Simulation summary

DFT-r2SCAN predicts that a (001) slab of Be1 Ni1 Ta1 (P4/nmm, #129) has a surface energy of 2.60 J/m².